rock salt BaO in Fm-3m, #225 by AM05 → compression modulus 75 GPa [experiment: bulk modulus = 75.4 GPa (rock salt, 298 K, adiabatic, Hill average of single-crystal constants, ultrasonic pulse)]
BaPdSb in P63/mmc by PET-OMat-S (machine-learned potential) (remark: without LO-TO splitting) → highest Γ-point phonon frequency 174 cm⁻¹
Au2 In3 Sb2 in Fmm2, #42 by GGA-PBEsol → D_calc 10.20 g/cc, ⟨dNN⟩ 2.926 Å, lattice parameter a 4.458 Å, lattice constant b 4.944 Å, c-axis lattice parameter 29.01 Å, mean first-shell distance ⟨R⟩ for the Sb site 3.311 Å
Hf1 Ni2 Pd1 Si4 in Pm, #6 by GGA-PBEsol → lattice parameter a 5.310 Å, lattice constant b 3.663 Å, c-axis lattice parameter 5.704 Å, D_calc 7.880 g/cc, ⟨dNN⟩ 2.357 Å, conventional-cell β 102.2 °
Al1 As2 Ga3 N2 in P3m1, #156 by HSE → volume 16.4 Å³ per atom
Ti5In in Cmmm, +1.5% uniaxial strain along [010], other dimensions held by r²SCAN → ⟨dNN⟩ 2.880 Å, shortest In–neighbor distance in the first coordination shell 2.921 Å, d_max from In to its first coordination shell 3.019 Å
Al2 Co7 Ru3 in P3m1, #156 by r²SCAN → D_calc 8.845 g/cc, ⟨dNN⟩ 2.493 Å, lattice parameter a 2.630 Å, c-axis lattice parameter 24.12 Å, mean Al-site bond distance (CN = 12) 2.576 Å
MnRh2WO8 in Cmmm by LDA → density of states within about 0.4 eV of the Fermi energy 0.489 states/eV per atom, spin polarisation in the vicinity of the Fermi level 7.63 %, largest local spin magnetic moment μ_spin 2.378 Bohr magnetons